Simulation summary

| Formula | Space group | Method | Result |
|---|---|---|---|
| Ca₂ScMoO₆ | P2₁/c | r2SCAN+U | rms displacement of Ca along the a axis at 298 K 0.083 angstrom; b-axis RMS displacement of Ca at 298 K 0.081 angstrom; 298 K rms displacement ⟨u_c²⟩^(1/2) of calcium atoms 0.086 angstrom; rms displacement of Sc along the a axis at 298 K 0.063 angstrom; b-axis RMS displacement of Sc at 298 K 0.064 angstrom; 298 K rms displacement ⟨u_c²⟩^(1/2) of scandium atoms 0.062 angstrom |
| Co2(AsO4)Cl | P21/m | r2SCAN+U | rms displacement of O along the a axis at 298 K 0.098 angstrom; b-axis RMS displacement of O at 298 K 0.101 angstrom; 298 K rms displacement ⟨u_c²⟩^(1/2) of oxygen atoms 0.099 angstrom; rms displacement of Cl along the a axis at 298 K 0.081 angstrom; b-axis RMS displacement of Cl at 298 K 0.104 angstrom; 298 K rms displacement ⟨u_c²⟩^(1/2) of chlorine atoms 0.105 angstrom |
| Ba(NO₃)Cl | Pnma | r2SCAN meta-GGA | rms displacement of Ba along the a axis at 298 K 0.127 angstrom; b-axis RMS displacement of Ba at 298 K 0.112 angstrom; 298 K rms displacement ⟨u_c²⟩^(1/2) of barium atoms 0.120 angstrom; rms displacement of N along the a axis at 298 K 0.118 angstrom; b-axis RMS displacement of N at 298 K 0.122 angstrom; 298 K rms displacement ⟨u_c²⟩^(1/2) of nitrogen atoms 0.122 angstrom |
| Sc4Ge2O | I4/mmm | r2SCAN meta-GGA | 298 K rms displacement ⟨u_c²⟩^(1/2) of scandium atoms 0.087 angstrom; root-mean-square displacement of scandium perpendicular to the c axis at 298 K 0.092 angstrom; 298 K rms displacement ⟨u_c²⟩^(1/2) of germanium atoms 0.077 angstrom; root-mean-square displacement of germanium perpendicular to the c axis at 298 K 0.083 angstrom; 298 K rms displacement ⟨u_c²⟩^(1/2) of oxygen atoms 0.169 angstrom; root-mean-square displacement of oxygen perpendicular to the c axis at 298 K 0.064 angstrom |
| Ca3Ce2ZrN6 | C2/m | r2SCAN meta-GGA | rms displacement of Ca along the a axis at 298 K 0.077 angstrom; b-axis RMS displacement of Ca at 298 K 0.077 angstrom; 298 K rms displacement ⟨u_c²⟩^(1/2) of calcium atoms 0.071 angstrom; rms displacement of Ce along the a axis at 298 K 0.056 angstrom; b-axis RMS displacement of Ce at 298 K 0.057 angstrom; 298 K rms displacement ⟨u_c²⟩^(1/2) of cerium atoms 0.065 angstrom |
| Mg₂CdSeS₂ | Cmc2₁ | r2SCAN+rVV10 | rms displacement of Mg along the a axis at 298 K 0.119 angstrom; b-axis RMS displacement of Mg at 298 K 0.116 angstrom; 298 K rms displacement ⟨u_c²⟩^(1/2) of magnesium atoms 0.124 angstrom; rms displacement of Cd along the a axis at 298 K 0.125 angstrom; b-axis RMS displacement of Cd at 298 K 0.132 angstrom; 298 K rms displacement ⟨u_c²⟩^(1/2) of cadmium atoms 0.141 angstrom |
| YZnPO | R-3m | r2SCAN meta-GGA | 298 K rms displacement ⟨u_c²⟩^(1/2) of yttrium atoms 0.069 angstrom; root-mean-square displacement of yttrium perpendicular to the c axis at 298 K 0.069 angstrom; 298 K rms displacement ⟨u_c²⟩^(1/2) of zinc atoms 0.101 angstrom; root-mean-square displacement of zinc perpendicular to the c axis at 298 K 0.087 angstrom; 298 K rms displacement ⟨u_c²⟩^(1/2) of phosphorus atoms 0.077 angstrom; root-mean-square displacement of phosphorus perpendicular to the c axis at 298 K 0.076 angstrom |
| Ca₅ZnO₆ | C2/m | r2SCAN meta-GGA | rms displacement of Ca along the a axis at 298 K 0.073 angstrom; b-axis RMS displacement of Ca at 298 K 0.072 angstrom; 298 K rms displacement ⟨u_c²⟩^(1/2) of calcium atoms 0.073 angstrom; rms displacement of Zn along the a axis at 298 K 0.140 angstrom; b-axis RMS displacement of Zn at 298 K 0.160 angstrom; 298 K rms displacement ⟨u_c²⟩^(1/2) of zinc atoms 0.137 angstrom |
| PbGaO(BO₃) | Pnma | r2SCAN meta-GGA | rms displacement of Pb along the a axis at 298 K 0.093 angstrom; b-axis RMS displacement of Pb at 298 K 0.093 angstrom; 298 K rms displacement ⟨u_c²⟩^(1/2) of lead atoms 0.076 angstrom; rms displacement of Ga along the a axis at 298 K 0.089 angstrom; b-axis RMS displacement of Ga at 298 K 0.062 angstrom; 298 K rms displacement ⟨u_c²⟩^(1/2) of gallium atoms 0.077 angstrom |
| Sr₄Cu₂Fe₃O₈Se₂ | I4/mmm | r2SCAN meta-GGA | 298 K rms displacement ⟨u_c²⟩^(1/2) of strontium atoms 0.094 angstrom; root-mean-square displacement of strontium perpendicular to the c axis at 298 K 0.085 angstrom; 298 K rms displacement ⟨u_c²⟩^(1/2) of copper atoms 0.127 angstrom; root-mean-square displacement of copper perpendicular to the c axis at 298 K 0.118 angstrom; 298 K rms displacement ⟨u_c²⟩^(1/2) of iron atoms 0.069 angstrom; root-mean-square displacement of iron perpendicular to the c axis at 298 K 0.069 angstrom |
| KLiTiSe3 | C2/c | r2SCAN+rVV10 | rms displacement of Ti along the a axis at 298 K 0.123 angstrom; b-axis RMS displacement of Ti at 298 K 0.110 angstrom; 298 K rms displacement ⟨u_c²⟩^(1/2) of titanium atoms 0.106 angstrom; rms displacement of Se along the a axis at 298 K 0.129 angstrom; b-axis RMS displacement of Se at 298 K 0.138 angstrom; 298 K rms displacement ⟨u_c²⟩^(1/2) of selenium atoms 0.122 angstrom |
| ZnFeCrO4 | Imma | r2SCAN+U | rms displacement of Zn along the a axis at 298 K 0.073 angstrom; b-axis RMS displacement of Zn at 298 K 0.071 angstrom; 298 K rms displacement ⟨u_c²⟩^(1/2) of zinc atoms 0.072 angstrom; rms displacement of Fe along the a axis at 298 K 0.062 angstrom; b-axis RMS displacement of Fe at 298 K 0.071 angstrom; 298 K rms displacement ⟨u_c²⟩^(1/2) of iron atoms 0.067 angstrom |